Calculated properties

formula; space group; system; functional; remark; result
the aqueous cleavage of the Si-O bond of Si(OH)2F-OH by F⁻; -; 3 further explicit waters, etchant at 1 mol/L, associative path; r²SCAN-D4/SMD//B3LYP-D4; this method missed its lab check; "Gibbs energy of the intermediate relative to the separated reactants (adduct, 25 °C) -1.7 kJ/mol; Gibbs energy of the product complex relative to the separated reactants (25 °C) 10.0 kJ/mol"
V_O with added S near the a-Al2O3/a-In3GaZn2O8 interface; -; 0.4 Å into the a-Al2O3 from interface 1; HSE06; "one site in one model; a lower structure may be missing; the passivant doesn't stay bonded at the defect; its depth differs with its charge; not checked against measurements"; "binding energy (positive if bound) relative to a free S atom (Fermi level at the VBM of amorphous In3GaZn2O8) 6.75 eV; binding energy (positive if bound) relative to a free S atom (Fermi level at mid-gap of amorphous In3GaZn2O8) 2.23 eV"
Ta–O bond-breaking reaction in the etching of Ta2O5 by aqueous HF2⁻ with NH4⁺, modeled by the TaO(OH)2-OTaO(OH)2 cluster; -; 3 more waters included explicitly, 1 mol dm⁻³ etchant with its components already associated, metal first takes up the new ligand; LC-ωPBE-D3(BJ)/SMD//B3LYP-D4; "this method missed its lab check; in ωB97M-V/SMD it lies below a neighboring minimum, so is no barrier from that side; includes the metal's uptake of water; the metal may hold too few waters; forms with a further bridge, which can be much lower, were left out"; Gibbs energy of the first transition state relative to the separated reactants (Ta-F forms and H transfer, 25 °C) -72.2 kJ/mol
Mo(PF3)6* → Mo(PF3)5* + PF3* step on Si-terminated tetragonal-phase MoSi2(112) at a N(CH3)2 pre-coverage of 1.2 nm⁻²; -; slab cell with a surface area of 1.65 nm²; optB88-vdW//rev-vdW-DF2; the same calculation in rev-vdW-DF2 missed its lab check on clean surfaces' barriers; "activation barrier from the adsorbed reactant 1.20 eV; energy of the transition state relative to the gas-phase reactant 0.31 eV; energy of the transition state less that on the clean surface, both relative to the gas -0.20 eV"
single Co adatom on the Ru_0.75Pb_0.25 top layer of Ru(0001); -; -; RPBE; "the same calculation in r2SCAN+rVV10 missed its lab check on metal adatoms; the adatom is metastable, as it's lower once it enters or rearranges the surface; the added element's arrangement is assumed"; adsorption energy from the free atom (negative if bound) -3.250 eV
gaseous Zn(OH)(acac); -; name: (acetylacetonato)(hydroxo)zinc; binary-encounter-Bethe (BEB) theory on Hartree-Fock orbitals with an ωB97M-V threshold; this method missed its lab check; peak total electron-impact ionization cross section 17.1 Å²
process that consumes Ni(CO)4(g) and 2 SiH3Cl(g) to deposit NiSi(s) and evolve SiH2Cl2(g), 4 CO(g) and 2 H2(g); -; -; RPBE//rev-vdW-DF2; this method missed its lab check, putting depositions too far uphill; "electronic reaction energy 1.66 eV; reaction free energy with each gas at 1 bar (200 °C) -0.97 eV; reaction free energy with each gas at 1 bar (300 °C) -1.47 eV; reaction free energy with each gas at 1 bar (400 °C) -1.96 eV"
fluorinated monoclinic HfO2(001), with 7.6 bridging F per nm²; -; "C atom (bonded to 3 H and Si; one of 3 alike) of intact adsorbed SiMe3Cl, coverage 0.95 per nm²"; r²SCAN ΔSCF on r²SCAN+rVV10 geometries; "its lab check passed, but had no case like this; one of several forms of this termination; the surface is metastable, as it has a lower form; at best metastable, as a reacted form is lower"; core-level C 1s binding energy (from the vacuum level of the adsorbate-free surface, calibrated to one measured line) 289.96 eV
hydroxylated α-Al2O3(0001) slab carrying 15.3 bridging OH groups per square nanometre; -; reaction O-H* + Si(OMe)4 → O-Si(OMe)3* + MeOH (first ligand exchange), A_cell = 1.37 nm²; RPBE//r²SCAN+rVV10; r2SCAN+rVV10 missed its lab check on barriers; "activation barrier (from the adsorbed state) 1.34 eV; transition-state energy (relative to the separated reactants) 1.76 eV; reverse barrier (from the adsorbed products) 1.38 eV; overall barrier (largest rise from any state to a later one, desorption included) 1.76 eV"
beta-N4Si3; P6_3/m, No. 176; selenium substitutional on nitrogen, charge -2, spin 1/2, on the N site with 3 Si at a mean 1.74 Å, about C1 symmetry, nucleus: Si with 3 N at 1.78 to 1.85 Å and 1 Si at 2.45 Å, 3.03 Å from the atom with the most spin; r²SCAN on HSE06 geometries; this charge is never the stable one; net spin on the atom (in its Voronoi cell) 0.089 electrons
Rh-site Co at the [1-10] symmetric tilt Σ3 (112) grain boundary in CsCl-type RhAl; -; one impurity atom per 0.87 nm²; PBEsol; not checked against measurements; segregation energy from a substitutional site in bulk RhAl (negative if bound) (most stable site) -0.01 eV
a-GaZnO (Ga:Zn = 1:1); -; "O atom (bonded to 1 Ga and 2 Zn; 3.33 Å from the defect) at an O vacancy holding one H (charge +1; as H on metal; the missing O was bonded to 1 Ga and 3 Zn; nearest metals Zn at 1.9 Å, Zn at 1.9 Å, Ga at 2.0 Å, Zn at 2.4 Å and Zn at 3.7 Å)"; r2SCAN; "not checked against measurements; a learned potential made the glass; without the cell's charged background, about 0.2 eV higher per unit of positive charge; with the core hole its sign may differ"; "initial-state O 1s binding-energy shift (relative to its element's mean in the defect-free film) 0.01 eV; initial-state O 1s binding-energy shift (relative to the same atom without the defect) 0.07 eV"
excess Zn atom in non-crystalline Si2N2O; -; energetically preferred site of each cell, arithmetic mean over cells; PBEsol on r²SCAN geometries; "not checked against measurements; a learned potential made the glass; the guest binds to a flaw of the glass in some cells"; transition level above valence band (+2/0) 0.95 eV
Ru substitutional at the Te site of freestanding single-layer 2H-MoTe2; -; -; r²SCAN+rVV10; such values missed their lab check; "transition level above valence band (+1/0) -0.07 eV; transition level below conduction band (+1/0) 1.25 eV; transition level relative to the vacuum level (+1/0) -5.15 eV; transition level above valence band (0/-1) 0.81 eV; transition level below conduction band (0/-1) 0.37 eV; transition level relative to the vacuum level (0/-1) -4.27 eV"
Mo(110)-(2×1)-O with O in threefold hollows at half-monolayer coverage; -; "band of the rock of CH3 bonded to Si (mixed with the antisymmetric Si-C stretch of CH3 bonded to Si; the 3rd highest in wavenumber of 3 such; 3 modes per cell) at the reacting site after the step SiMe3(NMe2) → SiMe3* + NMe2*, 1.1 nm² per periodic cell"; r²SCAN+rVV10; "not checked against measurements; the product may have lower forms"; infrared intensity (per cell, field normal to the surface) 0.0 km/mol
silicon dangling bond back-bonded to three silicon atoms near the interface of HfO2 with Si(001); -; 0.7 Å into the Si from interface 2, the lower (001) face of Si against HfO2, total charge 0, reaction: Si-H + H2O → Si-OH + H2; HISS; "one path at one site in one model; an end point may not be fully relaxed; more than one step, with one saddle converged; the path dips below its end; not checked against measurements"; reverse barrier 1.62 eV
a-GaZnO (Ga:Zn = 2:1); -; "Ga atom (bonded to 5 O; 2.45 Å from the defect) at interstitial H (charge +1; as a hydroxyl; nearest metals Zn at 2.4 Å, Ga at 2.4 Å, Ga at 2.6 Å, Zn at 2.6 Å and Ga at 2.8 Å)"; LAK on r²SCAN geometries; "such values missed their lab check; a learned potential made the glass; includes a lasting rearrangement of the glass"; quadrupole coupling C_Q of ⁷¹Ga 5.7 MHz
4H-CSi; -; vanadium substitutional on silicon paired with a sulfur substitutional on carbon, 4H polytype, charge 0, spin 3/2, on the quasi-cubic site of C and the quasi-cubic site of Si, about Cs symmetry, nucleus: Si with 4 C at 1.83 to 1.93 Å, 2.68 Å from the atom with the most spin; DD-PBE0 on HSE06 geometries; the isotropic part lacks core polarization; "isotropic ²⁹Si hyperfine coupling a -8.56 MHz; axial ²⁹Si hyperfine coupling b (A∥ = a + 2b) -0.62 MHz"
diamond cubic Si; Fd-3m, No. 227; chromium interstitial paired with a substitutional gallium dopant, charge 0, spin 5/2, about C3v symmetry, nucleus: Si with 4 Si at 2.36 Å, 4.53 Å from the atom with the most spin, mean of 3 alike; DD-PBE0 on HSE06 geometries; -; net spin on the atom (in its Voronoi cell) 0.010 electrons
bilayer of PtSSe (S-Pt-Se from the bottom) on PtSSe (Se-Pt-S from the bottom) sliding from AcB CbA to AcB AcB stacking; -; stacking written from the bottom layer up, anion sites capitalized; LDA; "not checked against measurements; the LDA lacks long-range dispersion"; interlayer binding energy (in AcB AcB stacking) 25.19 meV/Å²
an O vacancy near the interface of amorphous La2O3 on amorphous SiO2; -; 4.9 Å into the amorphous La2O3 from interface 2, at a site bonded to 4 La; HSE06; "one site in one model; the glass itself may hold the carrier; the defect moves or rebonds away from this site; a lower structure may be missing; this method missed its lab check"; "transition level above valence band of amorphous La2O3 (+2/+1) 3.95 eV; transition level below conduction band of amorphous La2O3 (+2/+1) 0.77 eV; transition level above valence band of amorphous SiO2 (+2/+1) 6.03 eV; transition level below conduction band of amorphous SiO2 (+2/+1) 1.44 eV"
one niobium atom incorporated on the silicon sublattice in the outermost plane of the silicon-terminated (110) face of Mo3Si; -; -; r²SCAN+rVV10 on rescaled rev-vdW-DF2 geometries; the same calculation in rev-vdW-DF2 missed its lab check on pure metals; "substitution energy (Nb taken from solid Nb, Si returned to solid Si) 2.34 eV; segregation energy (from the like site 3.2 Å deep, negative if this site is favored) 0.25 eV"
GaMe3 adsorbed on bare GaP(110); -; coverage 0.80 per nm², intact; HSE06-D3//r²SCAN+rVV10; "the same calculation in r2SCAN+rVV10 missed its lab check; at best metastable, as a reacted form is lower in r2SCAN+rVV10"; adsorption energy (negative if bound) -1.26 eV
clean AlN(11-20); -; neutral B atom on Al's site, 1.07 nm² cell; ωB97M-V//r²SCAN+rVV10; r2SCAN+rVV10 missed its lab check; "segregation energy from the fifth atomic layer to the top atomic layer (negative if favourable) -2.37 eV; segregation energy from the fifth atomic layer to the second atomic layer (negative if favourable) -0.29 eV; segregation energy from the fifth atomic layer to the third atomic layer (negative if favourable) -0.01 eV; segregation energy from the fifth atomic layer to the fourth atomic layer (negative if favourable) -0.08 eV"